r²SCAN+rVV10 gives Ge(110), with one H on each top Ge atom, after adsorbing 4.4 H per nm² (1.36 nm² cell) (remark: a rebuilt layer, which a real surface needn't reach; from a provisional projection) an initial-state average ICOHP of the back bonds to Ge left unbroken, for surface Ge that gains 1 added H neighbours of -5.28 eV and a post-modification mean ICOHP of surviving Ge-Ge back bonds at surface Ge bonded to 1 added H of -5.32 eV.